Calculated properties

MoS2 (space group R3m), on the lattice of MoSe2 by GW (G0W0@HSE06) => calculated band gap E_g 1.01 eV